The band of the O-H stretch of weakly hydrogen-bonded OH bonded to Si (the lower in wavenumber of 2 such; one mode per cell) at the reacting site before the step O-HfCl3* + N2H4 → O-HfCl2(NHNH2)* + HCl (earlier: HfCl4 binds at O-H and loses Cl as HCl) on (101)-oriented alpha-cristobalite SiO$_{2}$ with 4.9 Q3 Si-OH surface sites per nm² (in-plane cell area of 1.6 nm²) was studied in PBEsol (remark: not checked against measurements; rough, from few k-points), where its I$_{IR}$ per cell (in-plane, x + y) equals 790 km/mol.
Within PBEsol, the band of the antisymmetric Si-C stretch of CH3 bonded to Si (mixed with the rock of CH3 bonded to Si; 2 modes per cell) at the reacting site after the step N-H* + SiMe3(NMe2) → N-SiMe3* + HNMe2 on Si(100)-(2×1) surface made up of H–Si–Si–NH$_{2}$ dimers with all NH$_{2}$ groups on one side of the row (in-plane cell area of 1.2 nm²) (remark: not checked against measurements; the product may have lower forms) is found to have an IR intensity per cell from the dynamic dipole normal to the surface of 0.0 km/mol.
The band of the O-H stretch of OH bonded to two Al (the lower in wavenumber of 2 such; one mode per cell) at the reacting site before the step O-H* + SiMe2(NMe2)2 → O-SiMe2(NMe2)* + HNMe2 on hydroxylated α-Al$_{2}$O$_{3}$(0001) surface with 15.3 bridging OH groups per nm² (in-plane cell area of 1.4 nm²) was studied in r2SCAN+rVV10 (remark: not checked against measurements), where its IR intensity per cell from the dynamic dipole normal to the surface equals 7.1 km/mol.
Within PBEsol, the band of the Hf-N stretch of NH2 bonded to Hf (mixed with the rock of NH2 bonded to Hf and Si; motion of the slab's own bonds; one mode per cell) at the reacting site after the step N-HfCl3* + NH3 → N-HfCl2(NH2)* + HCl (earlier: HfCl4 binds at N-H and loses Cl as HCl) on β-Si$_{3}$N$_{4}$(0001) with surface densities of 6.0 nm⁻² for NH$_{2}$ and 6.0 nm⁻² for NH (in-plane cell area of 1.5 nm²) (remark: not checked against measurements; the product may have lower forms; less sure, as it couples to atoms that were held; rough, from few k-points) is found to have an I$_{IR}$ per cell (in-plane, x + y) of 200 km/mol.
Within PBEsol, the band of the antisymmetric N-H stretch of weakly hydrogen-bonded NH2 bonded to Ga (6 modes per cell) on NH$_{2}$/H-terminated GaN(10$\bar{1}$0) (one NH$_{2}$ on each surface Ga, one H on each surface N) (in-plane cell area of 1.0 nm²) (remark: not checked against measurements; rough, from few k-points) is found to have an I$_{IR}$ per cell (in-plane, x + y) of 160 km/mol.
Within r2SCAN+rVV10, the band of the rock of CH3 bonded to Si (mixed with the antisymmetric Si-C stretch of CH3 bonded to Si; the 3rd highest in wavenumber of 3 such; 3 modes per cell) at the reacting site after the step O-H* + SiMe3(NMe2) → O-SiMe3* + HNMe2 on hydroxylated monoclinic HfO2(-111), with 2.3 terminal OH and 2.3 bridging OH per nm² (1.3 nm² cell) (remark: not checked against measurements; the product may have lower forms) is found to have an IR intensity per cell from the dynamic dipole normal to the surface of 0.4 km/mol.
The band of the Ru-S stretch of S bonded to C and three Ru (mixed with the skeletal bend at Ru bonded to 9 Ru and S; skeletal bend at S bonded to C and three Ru; the higher in wavenumber of 2 such; one mode per cell) at the reacting site after the step EtSH → SEt* + H* (EtSH dissociates at a bond to H) on bare Ru(0001) (1.0 nm² cell) was studied in r2SCAN+rVV10 (remark: not checked against measurements; the product may have lower forms), where its IR intensity per cell from the dynamic dipole normal to the surface equals 0.0 km/mol.
Within r2SCAN+rVV10, the band of the C-C stretch of CH3 bonded to C (mixed with the rock of CH3 bonded to C; one mode per cell) at the reacting site after the step N-H* + Hf(NEtMe)4 → N-Hf(NEtMe)3* + HNEtMe on NH$_{2}$/H-terminated AlN(10$\bar{1}$0) (one NH$_{2}$ on each surface Al, one H on each surface N) (in-plane cell area of 0.9 nm²) (remark: not checked against measurements; noisy force constants; the product may have lower forms) is found to have an IR intensity per cell from the dynamic dipole normal to the surface of 0.3 km/mol.